formula  symmetry  theory  result
Ni₉Si₄B₂  #121  r2SCAN  ⟨q_Bader⟩(Ni) -0.19 e; ⟨q_Bader⟩(Si) 0.53 e; ⟨q_Bader⟩(B) -0.22 e
Y-Mg-Pd compound YMg₂Pd₃  #123  r2SCAN  width of the hyperbolic region 0.00 eV; average interband contribution to Im(ε) in the 800–2500 nm range 26
KTlGa₂Cl₈ (potassium thallium gallium chloride)  #148  r2SCAN+rVV10 shifted to the HSE06 gap  index of refraction at 589 nm for light polarized perpendicular to the c-axis 1.75; refractive index along the c axis at 589 nm 1.76
La2AuIn  P4/mmm  r2SCAN  electronic density of states at the Fermi level N(EF) 0.78 per eV per atom